| crystal | space group | case | functional | result |
|---|---|---|---|---|
| RhAsS | Pca2_1 | - | r2SCAN+rVV10 | principal component of the electric field gradient at the arsenic nucleus 24.53 10²¹ V/m²; η_Q(As) 0.04; As-75 NQR line position 92.27 MHz; ⁷⁵As quadrupole coupling constant 184.48 MHz |
| CsAsO2 | Pbcm | element: As | r2SCAN | principal component of the electric field gradient at the arsenic nucleus -32.08 10²¹ V/m²; η_Q(As) 0.24; ⁷⁵As quadrupole coupling constant 241.2 MHz; As-75 NQR line position 121.7 MHz |
| PdAsS | P213 | - | r2SCAN+rVV10 | principal component of the electric field gradient at the arsenic nucleus 14.52 10²¹ V/m²; η_Q(As) 0.00; As-75 NQR line position 54.6 MHz; ⁷⁵As quadrupole coupling constant 109.2 MHz |
| RhAsTe | P2_13 | - | r2SCAN+rVV10 | principal component of the electric field gradient at the arsenic nucleus 18.45 10²¹ V/m²; η_Q(As) 0.00; As-75 NQR line position 69.38 MHz; ⁷⁵As quadrupole coupling constant 138.76 MHz |
| PdAsSe | P2_13 | - | r2SCAN+rVV10 | principal component of the electric field gradient at the arsenic nucleus 15.30 10²¹ V/m²; η_Q(As) 0.00; As-75 NQR line position 57.5 MHz; ⁷⁵As quadrupole coupling constant 115.1 MHz |
| Cs2As2P | Fmmm | - | r2SCAN+rVV10 | principal component of the electric field gradient at the arsenic nucleus -19.26 10²¹ V/m²; η_Q(As) 0.67; As-75 NQR line position 77.66 MHz; ⁷⁵As quadrupole coupling constant 144.8 MHz |